DFT results

* PuNF (space group P4/nmm): r²SCAN nearest neighbours (Pu–N) 2.26 Å, nearest neighbours (Pu–F) 2.57 Å